Simulation summary

the aqueous cleavage of the Hf-O bond of HfF3-OSi(OH)3 (a cluster model of a silicate of Hf) by F⁻, 3 further explicit waters, etchant at 1 mol/L, a path on which the metal first binds the new group by LC-ωPBE-D3(BJ)/SMD//B3LYP-D4 (remark: this method missed its lab check; includes the metal's uptake of water; the metal may hold too few waters; forms with a further bridge, which can be much lower, were left out) => Gibbs free energy change from the isolated reactants to transition state 3 (hafnium–oxygen bond scission) at 25 °C -56.4 kJ mol⁻¹
monoclinic ZrO$_{2}$, Ga$_{\mathrm{Zr}}$–Nb$_{\mathrm{Zr}}$ center, charge -1, spin 1/2, about C1 symmetry, nucleus: O with 3 Zr at 2.15 to 2.27 Å and 1 Nb at 2.19 Å, 2.19 Å from the atom with the most spin by r2SCAN on HSE06 geometries (remark: in a test radical the isotropic part was over 25% off the all-electron value) => isotropic ¹⁷O HFCC -2.07 MHz, uniaxial hyperfine constant b of the oxygen-17 nucleus (A∥ = a + 2b) -3.90 MHz
reaction HCOOH* → HCO* + OH* on Ru(0001) precovered with 3.1 Me-amd per nm², 1.59 nm² cell, Me-amd: N,N'-dimethylacetamidinate by harmonic transition-state theory on RPBE//rev-vdW-DF2 (remark: the reactant is unbound in this method, so this means little) => decadic logarithm of the forward rate coefficient in s⁻¹ at 200 °C -0.8, decadic logarithm of the forward rate coefficient in s⁻¹ at 300 °C 1.3, decadic logarithm of the forward rate coefficient in s⁻¹ at 400 °C 2.8
polar Pca2₁ phase of ZrO$_{2}$ with 12.5 cat.% Ho and compensating vacancies on 3.12% of O sites, stress-free, Zr$_{28}$Ho$_{4}$O$_{62}$ SQS supercell, one configuration by HSE06 (remark: not checked against measurements; a more distorted form of the stress-free polar phase is lower) => ⟨ε$_{∞}$⟩ 4.52
alpha-quartz SiO$_{2}$ (space group P3$_{2}$21), As$_{\mathrm{Si}}$–S$_{\mathrm{O}}$ center, charge 0, spin 1/2, about C1 symmetry, nucleus: Si with 4 O at 1.61 to 1.62 Å, 3.96 Å from the atom with the most spin by DD-PBE0 on HSE06 geometries (remark: the isotropic part lacks core polarization) => isotropic HFCC of ²⁹Si -10.2 MHz, ²⁹Si anisotropic HFCC A$_{aniso}$ (A∥ = A$_{iso}$ + 2A_aniso) -0.72 MHz
sapphire (Al$_{2}$O$_{3}$), Zr$_{\mathrm{Al}}$–H$_{\mathrm{i}}$ center, energetically preferred configuration in each charge state by DD-r2SCAN (remark: not checked against measurements) => minimum principal component of the elastic dipole tensor for q = 0 (positive = expansive) 15.2 eV, intermediate principal elastic dipole component, charge 0 (sign convention: positive = expansive) 27.0 eV, largest eigenvalue of the defect force-dipole tensor at charge 0 (positive when the defect expands the lattice) 27.0 eV
amorphous In-Ga-Zn oxide (In:Ga:Zn = 1:4:1), O atom (bonded to 1 In, 1 Ga and 2 Zn; 3.13 Å from the defect) at interstitial H (charge -1; as a hydroxyl; nearest metals Ga at 2.4 Å, Ga at 2.6 Å, Zn at 2.7 Å, Ga at 2.8 Å and In at 3.0 Å) by LAK on r2SCAN geometries (remark: such values missed their lab check; a learned potential made the glass; it may ionize in a larger cell; metals trap two of the electrons, and in HSE06 such forms are almost never as stable as charge +1) => ¹⁷O quadrupolar coupling constant C_Q 2.18 MHz
rhombohedral Bi2Te3 (space group R-3m), interstitial K by HSE06 (remark: a lower state may be missing; this method missed its lab check) => highest stable charge state 1 e, lowest stable charge state 0.00 e
hexagonal 2H-MoSe$_{2}$ (P63/mmc) with Se sites 2.08% occupied by Te (6.7×10²⁰ dopants/cm³), non-SOC calculation, bulk layered phase, ordered array of charge-neutral dopants, undoped lattice constants from r2SCAN+rVV10 by HSE06 on r2SCAN+rVV10 geometries (remark: not checked against measurements) => K→H conduction valley energy at fraction 0.25 relative to the conduction band edge (undoped host) 0.170 eV, doping-induced change in the energy of the conduction valley at 0.25 of the way along K→H relative to the CBM 0.032 eV, depth of the valence valley at K below the valence band edge in the undoped host 0.272 eV, doped-minus-undoped depth of the valence valley at K below the valence band edge -0.007 eV
the reaction CH3OH* → CH2OH* + H* on Rh(111) precovered with 1.3 acac per nm², 1.57 nm² cell, acac: acetylacetonate by rev-vdW-DF2 (remark: this method missed its lab check on clean surfaces' barriers; the clean surface's cell may differ in width) => transition-state energy relative to that on the clean surface, both referenced to the gas phase -0.22 eV
isolated Pd adatom at the B-type step (triangular microfacet) on Al(111) by transition-state theory on RPBE with r2SCAN+rVV10's prefactor (remark: the same calculation in r2SCAN+rVV10 missed its lab check on barriers; the adatom is metastable, as it's lower once it enters or rearranges the surface) => rate constant k(25 °C) per path for descent of the step by hopping 2500 s⁻¹, rate constant k(100 °C) per path for descent of the step by hopping 160000 s⁻¹, rate constant k(250 °C) per path for descent of the step by hopping 1.9e+07 s⁻¹, rate constant k(400 °C) per path for descent of the step by hopping 2.6e+08 s⁻¹
ordered Hf$_{0.5}$Zr$_{0.5}$O$_{2}$ (space group Pc), C$_{\mathrm{O}}$–Ga$_{\mathrm{Hf}}$ center, polar orthorhombic phase, Hf and Zr in alternate (001) planes, charge 0, spin 1/2, on the O site with 2 Hf and 1 Zr at a mean 2.11 Å, about C1 symmetry, nucleus: O with 1 Ga at 1.95 Å and 2 Zr at 2.02 to 2.10 Å, 2.96 Å from the atom with the most spin by r2SCAN on HSE06 geometries (remark: this charge is never the stable one; the sign means little, as η is near 1) => ¹⁷O NQCC 1.47 MHz